SevenNet-0 (machine-learned potential) gives monoclinic CdLi₂GeS₃Se (space group Cm) a G_VRH of 13.77 GPa, an E_Hill of 36.02 GPa, a Poisson's ratio from the Hill-averaged bulk and shear moduli of 0.308, a longitudinal acoustic velocity (polycrystalline average) of 3.801 km/s, a polycrystalline transverse sound velocity of 2.002 km/s and a ΘD (elastic) of 235.7 K.
MACE-MPA-0 (machine-learned potential) gives Mo4ZnC2P (space group P-6m2) a G_VRH of 94.68 GPa, an E_Hill of 246.5 GPa, a second-order elastic constant C11 of 353.8 GPa, a second-order elastic constant C12 of 151.8 GPa, a second-order elastic constant C13 of 162.7 GPa and a second-order elastic constant C33 of 236.4 GPa.
PET-OMat-S (machine-learned potential) predicts that Ta2MoPd (space group Fm-3m) has a G_VRH of 50.90 GPa, an E_Hill of 141.1 GPa, a second-order elastic constant C11 of 239.9 GPa, a second-order elastic constant C12 of 189.9 GPa, a second-order elastic constant C44 of 81.59 GPa and a Poisson's ratio from the Hill-averaged bulk and shear moduli of 0.386.
MACE-MPA-0 (machine-learned potential) predicts that monoclinic MnFeNi₁₀ intermetallic (space group C2/m) has a G_VRH of 95.33 GPa, an E_Hill of 246.3 GPa, a Poisson's ratio from the Hill-averaged bulk and shear moduli of 0.292, a longitudinal acoustic velocity (polycrystalline average) of 6.124 km/s, a polycrystalline transverse sound velocity of 3.321 km/s and a ΘD (elastic) of 493.5 K.
MACE-MPA-0 (machine-learned potential) predicts that tetragonal LaY₃Ag₂ intermetallic (space group P4/mmm) has a G_VRH of 24.09 GPa, an E_Hill of 60.97 GPa, a second-order elastic constant C11 of 78.19 GPa, a second-order elastic constant C12 of 32.04 GPa, a second-order elastic constant C13 of 30.47 GPa and a second-order elastic constant C33 of 54.28 GPa.
PET-MAD-S 1.6 (machine-learned potential) predicts that tetragonal TaRuCu₂ intermetallic (space group I4/mmm) has a G_VRH of 51.63 GPa, an E_Hill of 142.0 GPa, a second-order elastic constant C11 of 266.2 GPa, a second-order elastic constant C12 of 258.6 GPa, a second-order elastic constant C13 of 117.3 GPa and a second-order elastic constant C33 of 238.6 GPa.
SevenNet-0 (machine-learned potential) predicts that monoclinic Sn₂Zn₂P₃Sb (space group C2) has a G_VRH of 19.09 GPa, an E_Hill of 51.43 GPa, a Poisson's ratio from the Hill-averaged bulk and shear moduli of 0.347, a longitudinal acoustic velocity (polycrystalline average) of 4.120 km/s, a polycrystalline transverse sound velocity of 1.994 km/s and a ΘD (elastic) of 227.6 K.
PET-MAD-S 1.6 (machine-learned potential) gives Mg3Al2O6 (space group R3m) a G_VRH of 59.11 GPa, an E_Hill of 158.1 GPa, a second-order elastic constant C11 of 246.5 GPa, a second-order elastic constant C12 of 152.2 GPa, a second-order elastic constant C13 of 91.70 GPa and a second-order elastic constant C33 of 295.7 GPa.
PET-OMat-S (machine-learned potential) gives Nb4ZnAlN2 (space group P-6m2) (remark: doubtful: it relaxed to a cell whose proportions differ from the given one's by over 8%) a G_VRH of 75.25 GPa, an E_Hill of 195.0 GPa, a second-order elastic constant C11 of 235.2 GPa, a second-order elastic constant C12 of 90.62 GPa, a second-order elastic constant C13 of 136.7 GPa and a second-order elastic constant C33 of 243.6 GPa.
PET-OMat-S (machine-learned potential) predicts that Cs2KRhCl6 (space group Fm-3m) has a G_VRH of 8.67 GPa, an E_Hill of 22.50 GPa, a second-order elastic constant C11 of 39.05 GPa, a second-order elastic constant C12 of 8.40 GPa, a second-order elastic constant C44 of 5.80 GPa and a Poisson's ratio from the Hill-averaged bulk and shear moduli of 0.298.
PET-OMat-S (machine-learned potential) predicts that orthorhombic Na₄Au₂PBi (space group Amm2) has a G_VRH of 10.41 GPa, an E_Hill of 27.47 GPa, a Poisson's ratio from the Hill-averaged bulk and shear moduli of 0.319, a longitudinal acoustic velocity (polycrystalline average) of 2.548 km/s, a polycrystalline transverse sound velocity of 1.313 km/s and a ΘD (elastic) of 149.8 K.
PET-MAD-S 1.6 (machine-learned potential) gives W4SiC3 (space group Fmm2) a G_VRH of 168.7 GPa, an E_Hill of 430.8 GPa, a maximum zone-centre vibrational frequency of the computational cell of 574.7 cm^-1, a formation energy referenced to the P6̄m2 phases of WC and WSi of 311.1 meV atom⁻¹, a Poisson's ratio from the Hill-averaged bulk and shear moduli of 0.277 and a longitudinal acoustic velocity (polycrystalline average) of 6.210 km/s.
AM05 predicts that tetragonal magnesium copper aluminum selenide (Mg₂CuAlSe₄) (space group I4̄2m) has a G_VRH of 20.35 GPa, an E_Hill of 54.47 GPa, a second-order elastic constant C11 of 71.38 GPa, a second-order elastic constant C12 of 47.45 GPa and a second-order elastic constant C13 of 47.63 GPa.
MACE-MPA-0 (machine-learned potential) gives trigonal TaW₄Mo intermetallic (space group P3̄m1) a G_VRH of 132.9 GPa, an E_Hill of 352.6 GPa, a second-order elastic constant C11 of 504.5 GPa, a second-order elastic constant C12 of 241.4 GPa, a second-order elastic constant C13 of 263.9 GPa and a second-order elastic constant C33 of 502.3 GPa.
PBEsol predicts that InCuHfSe3 (space group Cmcm) has a G_VRH of 25.77 GPa, an E_Hill of 64.32 GPa, a Poisson's ratio from the Hill-averaged bulk and shear moduli of 0.248, a longitudinal acoustic velocity (polycrystalline average) of 3.203 km/s and a polycrystalline transverse sound velocity of 1.854 km/s.
SevenNet-0 (machine-learned potential) predicts that monoclinic ordered Sr₀.₅Ca₀.₅O₂ (space group P2/c) has a G_VRH of 35.57 GPa, an E_Hill of 93.54 GPa, a maximum zone-centre vibrational frequency of the computational cell of 864.6 cm^-1, a formation energy referenced to the C2/c phases of SrO₂ and CaO₂ of 6.572 meV atom⁻¹, a Poisson's ratio from the Hill-averaged bulk and shear moduli of 0.315 and a longitudinal acoustic velocity (polycrystalline average) of 5.934 km/s.
PET-OMAD-S (machine-learned potential) predicts that Nb3Ru6InGa2 (space group Immm) has a G_VRH of 112.3 GPa, an E_Hill of 289.1 GPa, a maximum zone-centre vibrational frequency of the computational cell of 249.7 cm^-1, a formation energy referenced to the Fm3̄m phases of NbRu₂Ga and NbRu₂In of 6.176 meV atom⁻¹, a Poisson's ratio from the Hill-averaged bulk and shear moduli of 0.288 and a longitudinal acoustic velocity (polycrystalline average) of 5.947 km/s.
PET-OMat-S+D3(BJ) (machine-learned potential) gives rhombohedral Ga₃In₂AsSb₄ (space group R3m) a G_VRH of 24.08 GPa, an E_Hill of 61.96 GPa, a second-order elastic constant C11 of 84.07 GPa, a second-order elastic constant C12 of 32.48 GPa, a second-order elastic constant C13 of 26.80 GPa and a second-order elastic constant C33 of 95.21 GPa.
PET-OMAD-S (machine-learned potential) predicts that tetragonal Ru₂La₂GeSi (space group P4mm) has a G_VRH of 32.14 GPa, an E_Hill of 85.51 GPa, a second-order elastic constant C11 of 164.1 GPa, a second-order elastic constant C12 of 86.18 GPa, a second-order elastic constant C13 of 49.02 GPa and a second-order elastic constant C33 of 99.91 GPa.
PBEsol predicts that trigonal Zn₂CdSe₂Te (space group P3m1) has a G_VRH of 20.19 GPa, an E_Hill of 53.78 GPa, a second-order elastic constant C11 of 81.25 GPa, a second-order elastic constant C12 of 37.22 GPa, a second-order elastic constant C13 of 35.65 GPa and a second-order elastic constant C33 of 102.2 GPa.
PBEsol predicts that tetragonal InNaGeO₄ (space group I4̄) has a G_VRH of 16.02 GPa, an E_Hill of 42.62 GPa, a second-order elastic constant C11 of 58.54 GPa, a second-order elastic constant C12 of 33.20 GPa and a second-order elastic constant C13 of 36.57 GPa.
PET-OMat-S (machine-learned potential) gives cubic TiAgSn intermetallic (space group F4̄3m) (remark: not the ground state) a G_VRH of 23.84 GPa, an E_Hill of 65.08 GPa, a second-order elastic constant C11 of 94.51 GPa, a second-order elastic constant C12 of 73.09 GPa, a second-order elastic constant C44 of 40.40 GPa and a Poisson's ratio from the Hill-averaged bulk and shear moduli of 0.365.
PET-OMAD-S (machine-learned potential) predicts that orthorhombic sodium magnesium vanadium oxide (NaMgVO₄) (space group Cmcm) has a G_VRH of 46.13 GPa, an E_Hill of 118.2 GPa, a Poisson's ratio from the Hill-averaged bulk and shear moduli of 0.281, a longitudinal acoustic velocity (polycrystalline average) of 6.839 km/s, a polycrystalline transverse sound velocity of 3.776 km/s and a ΘD (elastic) of 548.8 K.
PET-OMat-S (machine-learned potential) gives tetragonal Cu₃AsTe₄ (space group I4̄2m) a G_VRH of 15.40 GPa, an E_Hill of 42.10 GPa, a second-order elastic constant C11 of 68.11 GPa, a second-order elastic constant C12 of 46.35 GPa, a second-order elastic constant C13 of 45.24 GPa and a second-order elastic constant C33 of 63.43 GPa.
EAM (force field) predicts that orthorhombic TaMo₇ intermetallic (space group Cmmm) has a G_VRH of 116.5 GPa, an E_Hill of 303.8 GPa, a Poisson's ratio from the Hill-averaged bulk and shear moduli of 0.304, a longitudinal acoustic velocity (polycrystalline average) of 6.086 km/s, a polycrystalline transverse sound velocity of 3.231 km/s and a ΘD (elastic) of 427.9 K.
PBEsol predicts that rhombohedral SrBa₂B₂O₆ (space group R3̄m) has a G_VRH of 33.27 GPa, an E_Hill of 88.02 GPa, a second-order elastic constant C11 of 170.6 GPa, a second-order elastic constant C12 of 83.64 GPa and a second-order elastic constant C13 of 52.13 GPa.
PET-OMat-S (machine-learned potential) gives cubic NiAlSn intermetallic (space group F4̄3m) a G_VRH of 37.91 GPa, an E_Hill of 101.2 GPa, a second-order elastic constant C11 of 154.8 GPa, a second-order elastic constant C12 of 75.90 GPa, a second-order elastic constant C44 of 36.91 GPa and a Poisson's ratio from the Hill-averaged bulk and shear moduli of 0.335.
PET-OMat-S (machine-learned potential) gives monoclinic yttrium aluminum chromium nitride (Y₆AlCr₂N₃) (space group C2/m) (remark: not the ground state) a G_VRH of 39.12 GPa, an E_Hill of 99.43 GPa, a maximum zone-centre vibrational frequency of the computational cell of 426.4 cm^-1, a formation energy referenced to the R3̄m phases of Y₂CrN and Y₂AlN of 1.279 meV atom⁻¹, a Poisson's ratio from the Hill-averaged bulk and shear moduli of 0.271 and a longitudinal acoustic velocity (polycrystalline average) of 5.045 km/s.
PET-OMat-S (machine-learned potential) gives MgWRu2 (space group P4/mmm) a G_VRH of 98.20 GPa, an E_Hill of 247.0 GPa, a second-order elastic constant C11 of 343.2 GPa, a second-order elastic constant C12 of 145.3 GPa, a second-order elastic constant C13 of 87.40 GPa and a second-order elastic constant C33 of 241.9 GPa.
PET-OMat-S (machine-learned potential) predicts that tetragonal LaIr₅Al₂ intermetallic (space group I4/mmm) has a G_VRH of 94.71 GPa, an E_Hill of 243.6 GPa, a second-order elastic constant C11 of 305.4 GPa, a second-order elastic constant C12 of 125.6 GPa, a second-order elastic constant C13 of 139.1 GPa and a second-order elastic constant C33 of 290.2 GPa.
PBEsol gives NbNiAl (space group F-43m) a G_VRH of 85.41 GPa, an E_Hill of 218.1 GPa, a second-order elastic constant C11 of 285.9 GPa, a second-order elastic constant C12 of 101.5 GPa, a second-order elastic constant C44 of 81.18 GPa and a Poisson's ratio from the Hill-averaged bulk and shear moduli of 0.277.
rVV10 predicts that monoclinic SnSi₅P₆ (space group Cm) has a G_VRH of 26.86 GPa, an E_Hill of 66.05 GPa, a maximum zone-centre vibrational frequency of the computational cell of 508.3 cm^-1, a formation energy referenced to the R3m phases of SnP and SiP of 25.16 meV atom⁻¹ and a Poisson's ratio from the Hill-averaged bulk and shear moduli of 0.229.